crystal	system	functional	remark	result
aqueous conversion of [Ge(C2H4NO2)(OH)3(H2O)] (distorted octahedral, singlet, ligand bound by 1 amine N and 1 carboxyl O) to [Ge(C2H5NO2)(OH)4] (trigonal bipyramidal, singlet, ligand bound by 1 carboxyl O, protonated at amine N)	balanced by liquid water; ligand, in any protonation state: glycinate	LC-ωPBE-D3(BJ)/SMD//B3LYP-D4 with no outer waters	not checked against measurements	standard Gibbs energy change at 25 °C 3.9 kJ mol⁻¹
amorphous Si$_{3}$N$_{4}$ with 4.3×10¹⁴ cm⁻² NH$_{2}$ and 4.3×10¹⁴ cm⁻² NH	reaction N-H* + MoCl5 → N-MoCl4* + HCl at a full inhibitor layer of 2,2,6,6-tetramethyl-3,5-heptanedione (enol) (bound by Hthd + NH2* → C11H19O2* + NH3; 1.7 per nm²), 1.16 nm² cell, gas at 10 Pa	transition-state theory on optB88-vdW//r2SCAN+rVV10	not checked against measurements; a higher saddle may lie on the way; from a constrained structure, not a true saddle; its edge-sharing tetrahedra may be unusually reactive; one patch of a glass that a learned potential made; the slab has a lower form; with estimated vibrations	base-10 logarithm of the reactive sticking coefficient, 400 °C -13.8
HF attack on cyclic Si(OH)$_{2}$O(SiH$_{2}$O)$_{2}$ (a molecular model of strained SiO$_{2}$) in aqueous solution with cleavage of the Si–O bond at Si(OH)$_{2}$-O	3 further explicit waters, etchant at 1 mol/L, associative path	ωB97M-V/SMD//B3LYP-D4	this method missed its lab check	gas-phase electronic contribution to the activation free energy at 25 °C 3.3 kJ mol⁻¹; continuum solvation contribution to the Gibbs energy of activation at 25 °C -13.8 kJ mol⁻¹; ΔZPE term of the free-energy barrier ΔG‡ at 25 °C 8.7 kJ mol⁻¹; thermal enthalpy part of the Gibbs energy barrier at 25 °C -2.3 kJ mol⁻¹; -TΔS term in the Gibbs free energy barrier at 25 °C 56.5 kJ mol⁻¹
Mo(N(CH$_{3}$)$_{2}$)4 + SiH$_{4}$ → Mo(N(CH$_{3}$)$_{2}$)3(SiH$_{3}$) + HN(CH$_{3}$)$_{2}$ (silylation, gas phase)	-	ωB97M-V//ωB97X-D3(BJ) (ωB97X-V for some structures)	-	quantum tunnelling correction factor at 100 °C from the Eckart model for the singlet pathway's highest transition state 3.7; quantum tunnelling correction factor at 200 °C from the Eckart model for the singlet pathway's highest transition state 2.1; quantum tunnelling correction factor at 300 °C from the Eckart model for the singlet pathway's highest transition state 1.6; quantum tunnelling correction factor at 400 °C from the Eckart model for the singlet pathway's highest transition state 1.4
bare Ru(0001)	inhibitor layer of (diethylamino)trimethylsilane (bound by SiMe3(NEt2) → SiC7H18N* + ½ H2), 1.57 nm² cell	RPBE//r2SCAN+rVV10	r2SCAN+rVV10 missed its lab check on layers' densities and losses	ΔE per molecule added, θ = 1.3 → 1.9 nm⁻² 1.29 eV
gas-phase bond fission of TaCl$_{5}$(CO) yielding TaCl$_{4}$(CO) + Cl	-	ωB97M-V//ωB97X-D3(BJ)	not checked against measurements	D_0 3.42 eV
interstitially dissolved B in the subsurface region of NiAl(110) terminated by Al and Ni	1.4 B atoms/nm², most stable site up to 2.15 Å deep	rev-vdW-DF2	this method missed its lab check on pure metals	boron absorption energy (gas reference: BH$_{3}$ minus 3/2 H$_{2}$, negative for exothermic uptake) 0.29 eV; energy relative to the B adatom 0.64 eV
non-crystalline Ga-Zn oxide of metal composition Ga:Zn = 5:1	Ga atom (neighbours O at 1.81, 1.83, 1.85 and 1.86 Å; nearest metal Zn at 2.83 Å; 2.97 Å from the defect) at interstitial H (charge 0; as H on metal; nearest metals Zn at 1.9 Å, Ga at 2.2 Å, Ga at 2.8 Å, Ga at 2.9 Å and Ga at 3.0 Å)	HSE06 on r2SCAN geometries	a learned potential made the glass; this method's Ga and In couplings were 30 to 70% too small in two measured radicals; the isotropic part lacks core polarization; this form is never the stable one in HSE06	a$_{iso}$ for ⁶⁹Ga -17.0 MHz; principal hyperfine parameter A$_{ii}$(⁶⁹Ga), smallest by absolute value -15.7 MHz; intermediate-magnitude ⁶⁹Ga A-tensor principal component -17.4 MHz; ⁶⁹Ga HFC tensor principal value of greatest magnitude -17.8 MHz
initially clean rutile TiO$_{2}$(110) with 3.5 O atoms per nm² each replaced by 2 F atoms	removal of one surface atom as TiF4(g), 1.15 nm² cell	rev-vdW-DF2//r2SCAN+rVV10	not checked against measurements; an upper bound; sensitive to the slab's thickness	removal energy at the easiest site found, with any ligands taken from the surface 3.24 eV
4H-SiC substrate with its polar faces covered by nitrided SiO$_{2}$	C atom (bonded to 1 O at 1.57 Å and 3 Si at 1.92 to 2.00 Å; 2.0 Å from the defect's centre; 0.8 Å into the 4H-SiC from the interface at the C face (000-1) of 4H-SiC) at interstitial H (charge +1; 0.8 Å into the amorphous SiO2 from the interface at the C face (000-1) of 4H-SiC) in a stack	PBEsol ΔSCF on HSE06 geometries	atoms' shifts narrowly missed their lab check; one small model of the interface; a final state kept from drawing electrons into an empty level	C 1s core-level shift relative to the mean binding energy inside defect-free 4H-SiC 3.12 eV; C 1s binding energy shift due to initial-state effects, relative to the line averaged over the 4H-SiC interior before the defect is introduced 3.05 eV; final-state contribution to the C 1s core-level shift relative to the mean line inside defect-free 4H-SiC 0.07 eV
isolated S⁰–Ga⁰ atom pair	lowest electronic state found, relative to the separate atoms	scalar-relativistic Hartree-Fock	not checked against measurements	interaction potential at an internuclear distance of 0.2 Å 9376.2 eV; interaction potential at an internuclear distance of 0.25 Å 5845.1 eV; interaction potential at an internuclear distance of 0.3 Å 3780.5 eV; interaction potential at an internuclear distance of 0.35 Å 2543.2 eV; interaction potential at an internuclear distance of 0.4 Å 1785.0 eV; interaction potential at an internuclear distance of 0.45 Å 1302.6 eV
Ge in place of one Mo atom 0.6 Å below the Si-terminated Mo3Si(110) surface	-	r2SCAN+rVV10 on rescaled rev-vdW-DF2 geometries	the same calculation in rev-vdW-DF2 missed its lab check on pure metals	E$_{f}$(Ge_Mo) with respect to solid Ge and Mo 1.24 eV; segregation energy relative to the equivalent site 4.1 Å below the surface (negative if this site is favored) -0.59 eV
the gas-phase reaction Se(iBu)Cl → SeCl + iBu	-	CCSD(T)//PBE0-D3(BJ)	-	bond dissociation enthalpy (BDE) at 298 K 264.1 kJ mol⁻¹
reaction MoCp(CO)2(NO)* → MoCp(CO)(NO)* + CO* on Mo(110) precovered with 11.4 O per nm²	1.75 nm² cell	harmonic transition-state theory on RPBE//rev-vdW-DF2	the layer has a lower arrangement that the search missed; the barrier may be too high, as the path starts above the reactants' lowest state; the layer rearranges into a higher form than its reference, and a lower one may exist	log10 of the probability of reaction per impinging gas molecule at 300 °C, provided the layer does not block it -19.4
layered hexagonal (held flat) GaN with Zn on 12.5% of the cation sites and Zr on 12.5% of the cation sites	stress-free, one quasi-random Ga36Zn6Zr6N48 cell	HSE06 on r2SCAN+rVV10 geometries	not checked against measurements	total energy difference with respect to the wurtzite phase 309.9 meV per formula unit
clean Cu(111)	reaction Hf(OiPr)4 → C12H27HfO4* + H* (by C-H scission; Hf(OiPr)4 = tetraisopropoxohafnium) at a full inhibitor layer of butanethiol (bound by BuSH → C4H9S* + ½ H2; 6.1 per nm²), less one molecule per cell,, 1.48 nm² cell, gas at 10 Pa	transition-state theory on r2SCAN+rVV10	not checked against measurements; a surface atom is drawn up, over an unknown barrier; an unconfirmed saddle; assumes that the H is carried off; with estimated vibrations	log10 of the net rate per site in s⁻¹ at 150 °C, for this reaction in the absence of competing ones -17.4; log10 of the net rate per site in s⁻¹ at 250 °C, for this reaction in the absence of competing ones -14.9; log10 of the net rate per site in s⁻¹ at 350 °C, for this reaction in the absence of competing ones -13.1